DFT results

According to DD-PBE0 on HSE06 geometries, a Ta_i center in monoclinic HfO2 (spin-1/2 center with charge -2 and roughly C1 symmetry) (remark: this charge is never the stable one) has a net spin magnetization summed over all Hf sites of 0.20 electrons, a net spin magnetization summed over all O sites of 0.31 electrons and a net spin magnetization summed over all Ta sites of 0.49 electrons.